DFT results

Compound	Symmetry	System	Theory	Result
rock-salt TaC	Fm-3m	+1.6% uniaxial strain along [110]	DFT-LDA	density of states within about 0.2 eV of the Fermi energy 0.317 states/eV per atom; avg. Fermi velocity v$_F$ 9.399 10⁵ m/s
titanium sulfide Ti$_2$S$_3$	R$\bar{3}$c	-	r2SCAN meta-GGA	density of states within about 0.2 eV of the Fermi energy 0.623 states/eV per atom
Mo2Ir3Co3	Pm	-	r2SCAN meta-GGA	density of states within about 0.2 eV of the Fermi energy 0.470 states/eV per atom; spin polarisation near the Fermi level 15.91 %; maximum site-projected spin moment 1.433 μB
holmium cobalt carbide HoCoC	P4$_2$/mmc	pressure: 2.5 GPa	rMS-RPBEl	density of states within about 0.2 eV of the Fermi energy 1.733 states/eV per atom; spin polarisation near the Fermi level -82.03 %; maximum site-projected spin moment 3.685 μB
La-Sn-Pb compound La$_6$SnPb$_2$	Amm2	in the La$_6$GePb$_2$ lattice	vdW-DF3-opt2	density of states within about 0.2 eV of the Fermi energy 1.011 states/eV per atom
Ta4Pt5Pd	P4/mmm	+4.5% uniaxial strain along [100], other dimensions held	r2SCAN meta-GGA	density of states within about 0.2 eV of the Fermi energy 0.691 states/eV per atom; uniaxial stress σ (positive in tension) 13.92 GPa
ZrSi2-type HfGe$_2$	-	-	r2SCAN meta-GGA	density of states within about 0.2 eV of the Fermi energy 0.280 states/eV per atom
Zr-Ti-Zn compound Zr$_2$Ti$_2$Zn	Cmmm	-	r2SCAN+SOC	density of states within about 0.2 eV of the Fermi energy 1.150 states/eV per atom
scandium titanium tin nitride Sc$_3$TiSn$_2$N$_2$	P3m1	(0001) biaxial strain, ε$_∥$ = +1.6%, ε$_⊥$ = 0	r2SCAN+D3(BJ)-ATM	density of states within about 0.2 eV of the Fermi energy 0.402 states/eV per atom; total energy per atom referenced to zero strain 7.989 meV atom⁻¹; mean biaxial stress (tension positive) 4.773 GPa
CuLi2InF6	R3	-	GGA-PBEsol	density of states within about 0.2 eV of the Fermi energy 0.847 states/eV per atom
Ca-Au-Al compound CaAu$_2$Al	P6$_3$/mmc	-	DFT-LDA	density of states within about 0.2 eV of the Fermi energy 0.370 states/eV per atom
Ti-Co compound TiCo	P4/mmm	in the TiIr lattice	r2SCAN meta-GGA	density of states within about 0.2 eV of the Fermi energy 0.714 states/eV per atom; avg. Fermi velocity v$_F$ 3.977 10⁵ m/s; spin polarisation near the Fermi level 30.93 %; maximum site-projected spin moment 1.577 μB